Zn4As2S (space group P4/mmm, No. 123) / PET-OMat-S (machine-learned potential) / formation energy from the elements: 0.02 eV/atom